Computed values

a mean-field microkinetic model on RPBE//rev-vdW-DF2 (worse than guessing on published processes) run on thermal atomic layer deposition of ruthenium on Ru(0001) from CpRu(CO)2CH3 followed by O2 and then H2, doses: 10 Pa for 2 s then 100 Pa for 10 s then 100 Pa for 10 s, with 5 s purges (remark: this model missed its lab check; the model has no sink for the precursor's carbon, so any that stays limits growth; no growth of Ru, with solid RuO2 favoured; that may be false, as this functional puts deposition too far uphill) finished: net Ru loading per cycle at T = 100 °C = 0.00 atoms/nm²